r2SCAN+U gives AgNiFeF6 (P4/nmm) a theoretical density of 4.62 g/cm^3 and an energy relative to the most stable decomposition products of 46 meV per atom.

r²SCAN predicts that KIr<sub>4</sub>As<sub>3</sub> (#123) (NSP calculation) has a theoretical density of 11.18 g/cm^3, an energy of cohesion of 5.04 eV atom⁻¹ and a Fermi-level density of states of 0.547 per eV per atom.